Computed values

Formula, Symmetry, Case, Theory, Density of states within about 0.4 eV of the Fermi level [states/eV per atom]
Cu2O3Sr, "Cmmm, orthorhombic", "Br dopant on an O site (6-fold site), substituted fraction x = 1/18", HISS, 0.242